First-principles data

Within HSE06+SOC, n-type carriers in triclinic niobium trisulfide is found to have a max. power factor/τ (Seebeck magnitude ≥ 100 μV/K, T = 300 K) of 8.2 ×10¹⁰ W/(m K² s).

Within r2SCAN+SOC, holes in the valence band of CaSnN2 [R-3m] is found to have a maximum PF/τ at 300 K of 51 ×10¹⁰ W/(m K² s), a maximum PF/τ at 600 K of 110 ×10¹⁰ W/(m K² s) and a maximum PF/τ at 900 K of 140 ×10¹⁰ W/(m K² s).

Within r2SCAN+SOC, holes in the valence band of Li2C6H4O8S2·2H2O [P-1] (remark: The holes are so heavy that they may hop rather than move in bands, which the calculation assumes) is found to have a maximum PF/τ at 300 K of 5.3 ×10¹⁰ W/(m K² s), a maximum PF/τ at 600 K of 4.3 ×10¹⁰ W/(m K² s) and a maximum PF/τ at 900 K of 3.2 ×10¹⁰ W/(m K² s).

Within r2SCAN+SOC, n-type carriers in SbP3O9 [Cc] is found to have a maximum PF/τ at 300 K of 7.1 ×10¹⁰ W/(m K² s), a maximum PF/τ at 600 K of 12 ×10¹⁰ W/(m K² s) and a maximum PF/τ at 900 K of 12 ×10¹⁰ W/(m K² s).

Within r2SCAN+SOC, holes in the valence band of LiMgAs [F-43m] is found to have a maximum PF/τ at 300 K of 11 ×10¹⁰ W/(m K² s), a maximum PF/τ at 600 K of 40 ×10¹⁰ W/(m K² s) and a maximum PF/τ at 900 K of 77 ×10¹⁰ W/(m K² s).

Within r2SCAN+SOC, n-type carriers in orthorhombic perovskite neodymium scandate is found to have a maximum PF/τ at 300 K of 16 ×10¹⁰ W/(m K² s), a maximum PF/τ at 600 K of 39 ×10¹⁰ W/(m K² s) and a maximum PF/τ at 900 K of 48 ×10¹⁰ W/(m K² s).

Within r2SCAN+SOC, holes in Ag2Te2O7 [Imma] (remark: The undoped crystal's own electrons and holes change the coefficient by 10 μV/K or more up to 10²¹ per cm³ at 300 K, up to 10²¹ at 600 K and up to 10²¹ at 900 K, and the second set's often at heavier doping and lower temperature too. Those values, of which some even have their sign reversed, hang on the overlap, and on giving electrons and holes the same relaxation time. r2SCAN can close a real gap. HSE06 gives these bands a gap of 0.65 eV; The holes are so heavy that they may hop rather than move in bands, which the calculation assumes) is found to have a maximum PF/τ at 300 K of 2.8 ×10¹⁰ W/(m K² s).

Within HSE06+SOC, n-type carriers in BaZnOTe [P6_3mc] is found to have a maximum PF/τ at 300 K of 12 ×10¹⁰ W/(m K² s), a maximum PF/τ at 600 K of 40 ×10¹⁰ W/(m K² s) and a maximum PF/τ at 900 K of 74 ×10¹⁰ W/(m K² s).